DFT-r2SCAN predicts that Ca₃AgSi₃ in C2/m, no. 12 has a D_calc of 3.29 g/cm3, a ΔE vs. competing phases of 13 meV per atom, a cohesive energy of the solid of 3.83 eV/atom and an electronic density of states at the Fermi level N(EF) of 0.27 per eV per atom.
DFT-r2SCAN predicts that the (111) surface of CeTh7O16 in Fm-3m (remark: on the first side of (111), O next to Th, H to O and Th) has an activation energy for H₂O* dissociation (this run's DFT functional) of 0.09 eV and an energy of the H₂O splitting transition state in the functional used for this attempt of -0.61 eV.
DFT-r2SCAN gives a (100)-oriented Ni₃Ga₂GeSi₃ surface in Cm, no. 8 (nonmagnetic calculation) a surface energy of 1.3 J/m^2.
DFT-r2SCAN predicts that Li₂Cu₂SiTe₄ in Pnma, no. 62 has a magnetic moment per atom of 0.0 μ_B/atom.